Q: What does DFT-HSE06 give for AgIn4(110) surface (I4/m, #87) (film 19.5 angstroms in thickness) (remark: doubtful: the k-mesh, or the interpolation on it, may be too coarse)?
A: The density of states within about 0.2 eV of the Fermi energy is 0.378 states/eV per atom.

Task: estimate the DFT (LDA) result for Hf4AlC2Se(11-20) surface (P-6m2, #187) (film 8.3 angstroms in thickness).
Answer: density of states within about 0.2 eV of the Fermi energy 0.562 states/eV per atom

Task: estimate the N12 result for Mg5VRh6(010) surface (Cmmm, #65) (film 19.4 angstroms in thickness).
Answer: density of states within about 0.2 eV of the Fermi energy 0.463 states/eV per atom

Task: estimate the DFT-PBEsol result for HfZr4Ag(110) surface (P4/mmm, #123) (film 6.6 angstroms in thickness).
Answer: density of states within about 0.2 eV of the Fermi energy 1.596 states/eV per atom

Q: What does r2SCAN+SOC give for HfIn2(001) surface (I41/amd, #141) (film 6.7 angstroms in thickness)?
A: The density of states within about 0.2 eV of the Fermi energy is 0.497 states/eV per atom.

Task: estimate the DFT (LDA) result for Hf4FeSi(101) surface (P4/mcc, #124) (film 8.2 angstroms in thickness).
Answer: density of states within about 0.2 eV of the Fermi energy 1.117 states/eV per atom

Q: What does DFT-r2SCAN give for Ti5Ru4Ga(110) surface (P4/mmm, #123) (film 4.3 angstroms in thickness)?
A: The density of states within about 0.2 eV of the Fermi energy is 0.792 states/eV per atom.

Q: What does vdW-DF-cx give for the (100) surface of HfCoSi3 (Cmmm) (5.7 Å film)?
A: The density of states within about 0.2 eV of the Fermi energy is 0.696 states/eV per atom.

Q: What does r2SCAN+SOC give for Pt2Cu(100) surface (Cmcm, #63) (film 3.8 angstroms in thickness)?
A: The density of states within about 0.2 eV of the Fermi energy is 1.203 states/eV per atom.

Task: estimate the r2SCAN+rVV10 result for a sheet of Ti2PSe2 (R-3m) (1 layer).
Answer: density of states within about 0.2 eV of the Fermi energy 0.383 states/eV per atom

Task: estimate the DFT-PBEsol result for the (100) surface of Cd4SnSe5 (I4/mmm) (6.0 Å film) (remark: doubtful).
Answer: density of states within about 0.2 eV of the Fermi energy 0.343 states/eV per atom

Q: What does SOGGA give for the (110) surface of Sc3AuGa2 (P4/mmm) (4.8 Å film) (remark: doubtful)?
A: The density of states within about 0.2 eV of the Fermi energy is 1.153 states/eV per atom.

Q: What does HSE03 give for CoNi2Sn4 (C2/m, #12)?
A: The density of states within about 0.2 eV of the Fermi energy is 0.394 states/eV per atom.

Q: What does r2SCAN+rVV10 give for FePt4Ni4 (I4/mmm, #139)?
A: The density of states within about 0.2 eV of the Fermi energy is 0.608 states/eV per atom, the spin polarization near the Fermi level is -50.36 % and the maximum site-projected spin moment is 3.350 μ_B.

Q: What does r2SCAN+rVV10 give for PdNiTe(010) surface (Pnma, #62) (film 7.5 angstroms in thickness)?
A: The density of states within about 0.2 eV of the Fermi energy is 0.696 states/eV per atom.

Q: What does rMS-RPBEl give for a (110) film of Zr2NbAg (about 7 Å thick)?
A: The density of states within about 0.2 eV of the Fermi energy is 1.361 states/eV per atom.

Task: estimate the HSEsol result for the (101) surface of TaCo8 (I4/mmm) (9.6 Å film).
Answer: density of states within about 0.2 eV of the Fermi energy 0.217 states/eV per atom, spin polarization near the Fermi level -3.18 % and maximum site-projected spin moment 2.167 μ_B

Q: What does DFT (LDA) give for the (100) surface of Ti2RuCoSi2 (Pmn21) (7.6 Å film)?
A: The density of states within about 0.2 eV of the Fermi energy is 0.889 states/eV per atom.

Task: estimate the DFT-PBEsol result for the (111) surface of Sc6In2O (Fm-3m) (20.5 Å film).
Answer: density of states within about 0.2 eV of the Fermi energy 1.150 states/eV per atom

Q: What does HISS give for Nb4V2C3 (P31m, #157)?
A: The density of states within about 0.2 eV of the Fermi energy is 0.274 states/eV per atom.

Task: estimate the DFT-r2SCAN result for the (10-10) surface of Y3IrPd2Al3 (P-62m) (18.1 Å film).
Answer: density of states within about 0.2 eV of the Fermi energy 0.604 states/eV per atom

Q: What does DFT-HSE06 give for Pd3AgTe(010) surface (P21/m, #11) (film 4.7 angstroms in thickness)?
A: The density of states within about 0.2 eV of the Fermi energy is 0.391 states/eV per atom.

Task: estimate the MS0 result for a (100) film of Ta3W2Mo (about 8 Å thick (on the ordered crystal's own axes), with Ru for the outermost W).
Answer: density of states within about 0.2 eV of the Fermi energy 0.934 states/eV per atom

Q: What does DFT-r2SCAN give for LaPt2SnP(110) surface (P4/nmm, #129) (film 4.5 angstroms in thickness) (remark: doubtful)?
A: The density of states within about 0.2 eV of the Fermi energy is 0.610 states/eV per atom.